First-principles data

We ran PET-OMat-S (machine-learned potential) on a hexagonal Au1 C2 In1 Ti4(112̄0) slab (space group #187) (slab thickness = 6.1 Å) and found that its surface energy σ is 2.0 J m⁻².
When the point defect Br_O in rhombohedral Fe2 O3 (space group #167) (substituted fraction x = 1/24) is calculated with r²SCAN (remark: doubtful), the energy of substitution is -0.1 eV.
We ran r²SCAN on a neutral Rb-on-K antisite in FH2K2Rb (space group I4/mmm, no. 139) (30 atoms per supercell) and found that its mean radial shift ⟨Δr⟩ of the defect's first neighbours (negative if inward) is 0.071 Å and its max. displacement of host atoms is 0.083 Å.
When trigonal Bi4 S7 Sn1 (space group #164) is calculated with r2SCAN+rVV10, the lattice constant a is 4.027 Å and the c is 22.05 Å.
When the neutral point defect Al_Ti in cubic Al16 Ru7 Ti6 (space group #225) (cell size N_atoms = 29) is calculated with MGGAC, the mean density of states in a window of roughly ±0.4 eV centred on EF is 0.445 states/eV per atom.
When a hexagonal Hf1 Pd1 Si1(101̄0) slab (space group #189) (slab thickness = 13.2 Å) is calculated with PBEsol, the work function Φ is 4.3 eV.
When the (111) surface of Rh3Ga (space group Pm-3m) (10.9 Å film) is calculated with HSE12s (remark: doubtful: it includes the strain energy of another functional's geometry), the surface energy σ is 1.7 J m⁻².
When orthorhombic RuB₂ is calculated with WC, the mean density of states in a window of roughly ±0.4 eV centred on EF is 0.252 states/eV per atom.
We ran HSE06 on a tetragonal ordered HgSe₀.₅Te₀.₅(100) slab (space group #115) (slab thickness = 11.2 Å) and found that its calculated bandgap is 0.9 eV.
We ran r²SCAN on the point defect Cu_Pt in tetragonal Cr1 Ir1 Pt2 (space group #123) (substituted fraction x = 1/16) and found that its lattice constant a is 3.845 Å, its c is 3.878 Å, its ⟨d⟩ from the doped site to its 12 NNs is 2.700 Å and its atomic volume change ΔΩ/Ω0 is -0.599 %.
When the point defect Ca_Mg in tetragonal ordered Mg₀.₅Zn₀.₅La₂ (space group #123) (substituted fraction x = 1/4) is calculated with r2SCAN+D3(BJ)+SOC, the mean density of states in a window of roughly ±0.4 eV centred on EF is 1.177 states/eV per atom.
When the point defect W_V in tetragonal Fe2 Nb1 V1 (space group #123) (substituted fraction x = 1/8) is calculated with r²SCAN (remark: doubtful), the mean density of states in a window of roughly ±0.4 eV centred on EF is 0.827 states/eV per atom, the spin polarization around the Fermi energy is 21.49 %, the net spin magnetisation per cell is 19.55 μB and the maximum atom-resolved spin moment is 2.295 μB.